Task: estimate the HSEsol result for the (010) surface of Ag2Cu2TeO6 [C2/m] (4.4 Å film) (remark: not the ground state; doubtful: this k-mesh is coarse for a metal).
Answer: EA 4.98 eV

Task: estimate the MS1 result for neutral carbon at an interstitial site (C<sub>i</sub>) in CuAl<sub>7</sub> [P1] (32-atom supercell, Cu-rich conditions) (remark: doubtful: it includes the strain energy of another functional's geometry).
Answer: energy of formation 1.23 eV